C2H5(ads) → C2H4(ads) + H(ads) on Al/Cu-terminated η2-CuAl(001) in the b < c < a axis setting | RPBE//rev-vdW-DF2 | forward activation barrier from the adsorbed reactant: 1.49 eV
reaction Mo(CH2CHCH2)Cp(CO)2* → Mo(cyclo[CCHCHCHCH])(CH2CHCH2)(CO)2* + H* on Mo(110) precovered with 9.1 CO per nm², 1.75 nm² surface supercell | r²SCAN+rVV10//rev-vdW-DF2 (remark: the same calculation in rev-vdW-DF2 missed its lab check on clean surfaces' barriers; the barrier may be far too high, as the path may not begin at the reactant's lowest pose) | forward activation barrier from the adsorbed reactant: 2.26 eV | ΔETS relative to the clean surface (gas-phase reference for both): 3.52 eV
reaction Rh(C2H4)2(acac)* → Rh(CH3C(O)CHC(CH2)O)(C2H4)2* + H* on Rh(211) precovered with 7.9 O per nm², 1.78 nm² cell, acac: acetylacetonate | RPBE//rev-vdW-DF2 (remark: the surface itself rearranges; the reactant is unbound in this method, so this means little) | forward activation barrier from the adsorbed reactant: 1.91 eV
the reaction Ru(Me-amd)2(CO)2* → Ru(Me-amd)2(CO)* + CO* on Ru(0001) precovered with 4.4 C2H5 per nm², 1.59 nm² cell, Me-amd: N,N'-dimethylacetamidinate | optB88-vdW//rev-vdW-DF2 (remark: the same calculation in rev-vdW-DF2 missed its lab check on clean surfaces' barriers; the layer rearranges into a higher form than its reference, and a lower one may exist; the barrier may be too high, as the path starts above the reactants' lowest state; the search may have missed a lower arrangement of the layer) | forward activation barrier from the adsorbed reactant: 0.52 eV
O loss from MoOCl4* to form MoCl4* and O* on the Si-terminated (112) facet of tetragonal-phase MoSi2 already carrying 16.9 Si adatoms per nm², 1.24 nm² surface supercell | RPBE//rev-vdW-DF2 (remark: the surface itself rearranges; the layer rearranges into a lower form than its reference; the layer has a lower arrangement that the search missed; counts from the reactant's rearranged layer; only an estimate, as no saddle converged) | forward activation barrier from the adsorbed reactant: 0.06 eV | reverse reaction barrier with respect to separately adsorbed products: 1.41 eV
reaction Ru(Me-amd)2(CO)2* → Ru(Me-amd)2(CO)* + CO* on Al-terminated RuAl(100) precovered with 1.9 CH3CH(CH2)CH3 per nm², 1.61 nm² cell, Me-amd: N,N'-dimethylacetamidinate | optB88-vdW//rev-vdW-DF2 (remark: the same calculation in rev-vdW-DF2 missed its lab check on clean surfaces' barriers; the saddle has no imaginary mode on a rigid slab; DFT didn't follow the whole path) | forward activation barrier from the adsorbed reactant: 0.54 eV | Ea,app (from the gas-phase reactant): -2.38 eV
CH3CH(ads) → CH2CH(ads) + H(ads) on the Ir(100) surface | r²SCAN+rVV10//rev-vdW-DF2 (remark: the same calculation in rev-vdW-DF2 missed its lab check) | forward activation barrier from the adsorbed reactant: 0.50 eV
Al(N(CH3)2)3Cl* → Al(N(CH3)2)3* + Cl* on the Al-terminated D0₂₃ ZrAl3(110) surface | RPBE//rev-vdW-DF2 | forward activation barrier from the adsorbed reactant: 0.46 eV